Sr2OCl2 (Cmmm), at 3 GPa / GLLB-SC / electron effective mass 0.63 m₀
CdZn$_{4}$S$_{5}$ (I$\bar{4}$m2, #119), lattice parameters set to CdZn$_{4}$Se$_{5}$ values / DFT (r2SCAN) / electron effective mass 0.16 m₀
NbVO$_{5}$ (Cm, #8), (001) plane strained biaxially by -1.2% / DFT (PBE) / electron effective mass 1.52 m₀
WMoS$_{2}$Se$_{2}$, isolated sheet / LDA (VWN) / electron effective mass 0.46 m₀
Ba$_{2}$LaTaO$_{6}$ (C2/m, #12), +2% biaxial strain parallel to (001), zero out-of-plane strain / RPBE (remark: doubtful) / electron effective mass 0.79 m₀
WMo2S4Se2 (P3m1) / SCAN / electron effective mass 0.62 m₀
SrPbTi$_{2}$O$_{6}$ (Pmm2, #25), P = 16 GPa / mBJ / electron effective mass 0.81 m₀
GeBi$_{3}$SbS$_{7}$ (P3m1, #156) / rVV10 / electron effective mass 0.22 m₀
double perovskite MgBa$_{2}$TeO$_{6}$ / DFT (r2SCAN) / electron effective mass 0.37 m₀
cubic LaAlO3 (Pm-3m), +1.6% biaxial strain in the (001) plane / PBEsol+D3(BJ) / electron effective mass 0.50 m₀
stannic oxide (SnO$_{2}$) (Fddd, #70) / PBE+D3 / electron effective mass 0.37 m₀; vs lab value: SnO2 (P42/mnm): electron mass 0.3 m_e (density-of-states)
MoSnS$_{4}$ (P$\bar{6}$m2, #187) / r2SCAN+rVV10 (remark: doubtful: the gap is so narrow that the bands may be inverted) / electron effective mass 0.56 m₀
Zn$_{6}$SSe$_{3}$Te$_{2}$ (P3m1, #156) / DFT (LDA) / electron effective mass 0.09 m₀
TiWO5 (Pmc21) / DFT (PBEsol) / electron effective mass 0.95 m₀
Ba$_{2}$SrTi$_{3}$O$_{9}$ (Cmmm, #65), (001) plane strained biaxially by +3% / DFT (PBEsol) / electron effective mass 0.60 m₀
Ge$_{3}$Si$_{13}$ (Cm, #8), (001) plane strained biaxially by +1.6% / GFN1-xTB (tight binding) / electron effective mass 0.35 m₀